Simulation summary

| formula | symmetry | theory | result |
|---|---|---|---|
| PrPt6B2 | P6/mmm | r²SCAN | ρ 14.85 g/cm³; energy relative to competing phases 53 meV/atom; density of states at the Fermi level 0.38 per eV per atom |
| ScTiNb2C3N | R3m | r²SCAN | ρ 6.20 g/cm³; energy relative to competing phases 29 meV/atom; cohesive energy per atom 7.25 eV per atom; density of states at the Fermi level 0.24 per eV per atom |
| Ni2Cu3Al3 | Pn-3m | r²SCAN | ρ 6.74 g/cm³; energy relative to competing phases 72 meV/atom; cohesive energy per atom 4.34 eV per atom; density of states at the Fermi level 0.34 per eV per atom |
| Cu2InAlSe3S | P1 | r²SCAN | ρ 5.04 g/cm³; energy relative to competing phases 25 meV/atom; cohesive energy per atom 3.73 eV per atom |